Simulation summary

compound & space group & case & method & remark & result & measured \\
\hline
Ge3S5Te & P3m1 & - & r²SCAN+rVV10 & - & E_form -0.25 eV per atom & - \\
hafnon (hafnium(IV) silicate) & - & biaxially strained by +1% in the (001) plane, cell otherwise fixed & r²SCAN-L & - & total energy per atom referenced to zero strain 2.773 meV atom⁻¹; direction-averaged in-plane stress σ_ip (positive for tension) 4.827 GPa & - \\
ScAu3O6 & #2 & - & MACE-MPA-0+D3(BJ) (machine-learned potential) & doubtful & mean atomic volume 13.9 Å^3/atom & - \\
SrAg2GeS2Se2 & #1 & biaxially strained by -3% in the (010) plane, cell otherwise fixed & B3LYP & - & calculated E_g^dir 1.490 eV & - \\
Ni5Bi3In4 & #156 & - & PET-OMat-S (machine-learned potential) & - & shear modulus (VRH average) 15.43 GPa; E_VRH 42.89 GPa; stiffness matrix element C11 99.57 GPa; stiffness matrix element C12 69.75 GPa; stiffness matrix element C13 47.14 GPa; stiffness matrix element C33 74.41 GPa & - \\
FeNi9Zn2 & P4/mmm & - & MGGAC & - & total magnetic moment per atom 0.66 μ_B/atom & - \\
AgZnBi & #63 & - & rev-vdW-DF2 & - & density of states within about 0.2 eV of the Fermi energy 0.342 states/eV per atom & - \\
LaPtAu2 & C2/c & +1.6% uniaxial strain along [100] & PBEsol & - & density of states within about 0.2 eV of the Fermi energy 0.434 states/eV per atom; total energy per atom referenced to zero strain 1.274 meV atom⁻¹; tension-positive uniaxial stress 1.198 GPa & - \\
Sb2TeO6 & #41 & - & PBEsol & - & hole conductivity effective mass (directional harmonic mean) 1.094 m0; median energy of optical excitations 5.432 eV & - \\
Hf2TiPd4P4 & Pm & -2.25% uniaxial strain along [001] & r2SCAN & - & mean atomic volume 16.0 Å^3/atom & - \\
spinel Ge2SiN4 & - & biaxially strained by -2.25% in the (001) plane, cell otherwise fixed & HSE06@PBE & - & calculated band gap E_g 2.96 eV & - \\
diiron carbide (Fe2C) & #140 & - & PBEsol+SOC & - & total magnetic moment per atom 1.06 μ_B/atom & Fe2C (ε): saturation moment per atom 1.15 μB \\
C32H22Br2O2 & #2 & - & r²SCAN+D3(BJ) & - & frequency of the lowest Γ-point optical mode (negative values denote imaginary frequencies) 23.79 cm-1 & - \\
GeAs2Te4 & R-3m & - & HSE06 & - & calculated band gap E_g 0.47 eV & - \\
Sr2RuFeO6 & C2/m & - & rev-vdW-DF2+U & - & density of states within about 0.2 eV of the Fermi energy 0.718 states/eV per atom; spin polarisation in the vicinity of the Fermi level 18.46 %; largest local magnetic moment (spin contribution) 4.202 μB & - \\
HfTaW6S12Se4 & Imm2 & at 2 GPa & GFN1-xTB (tight binding) & - & calculated band gap E_g 0.00 eV & - \\
HfZrS2Te2 & - & sheet, +0.5% uniaxial strain in its plane, at right angles to a shortest lattice vector & PBEsol & - & frequency of the lowest Γ-point optical mode (negative values denote imaginary frequencies) 62.18 cm-1 & - \\
AgCuPS4 & #82 & - & r2SCAN & - & E_form -0.28 eV per atom & - \\
MnCo2Al & Pm-3m & - & PBEsol & - & mean atomic volume 11.2 Å^3/atom & - \\
TlSe-type In0.5Ga0.5Te & - & uniaxial strain ε = +1% along [100] & HSE06 & - & calculated E_g^dir 0.259 eV & - \\
Mg6Te5Se & #12 & uniaxial strain ε = -1.2% along [010] & PBEsol & - & mean atomic volume 24.7 Å^3/atom & - \\
PtAuPb2 & #166 & - & r2SCAN & - & mean atomic volume 24.4 Å^3/atom & - \\
ordered HfRuSi0.5Ge1.5 & #38 & - & LDA & doubtful: it includes the strain energy of another functional's geometry & E_form -0.46 eV per atom & - \\
NiAg2CuAl4 & #156 & - & r²SCAN-L & - & mean atomic volume 15.1 Å^3/atom & - \\
ordered Hf0.5Zr0.5MoSi & #31 & - & r2SCAN & - & mean atomic volume 16.7 Å^3/atom & - \\
nickel monosilicide (NiSi) & #12 & - & LDA & - & density of states within about 0.2 eV of the Fermi energy 0.312 states/eV per atom & - \\
Mn5CuGe2 & Amm2 & -3% uniaxial strain along [010], other dimensions held & r2SCAN & - & total magnetic moment per atom 1.90 μ_B/atom & - \\
Ti4Pt5Pd & #123 & - & PBEsol & - & frequency of the lowest Γ-point optical mode (negative values denote imaginary frequencies) 44.29 cm-1 & - \\
ordered Hf0.75Zr0.25O2 & #2 & - & PBEsol & - & hole conductivity effective mass (directional harmonic mean) 1.029 m0; ΔE vs. Pm order -0.135 meV atom⁻¹ & - \\
beryllium telluride (BeTe) & #216 & uniaxial strain ε = +1.2% along [110] & r2SCAN & - & mean atomic volume 22.8 Å^3/atom & - \\
Nb4W2Ta3 & #164 & constrained to the Nb4W2Mo3 lattice & LDA (VWN) & - & calculated band gap E_g 0.00 eV & - \\
BaHfAsPO8 & Cm & +2.4% biaxial strain in the (100) plane & HSE06 & - & calculated E_g^dir 6.352 eV; direction-averaged in-plane stress σ_ip (positive for tension) 3.309 GPa & - \\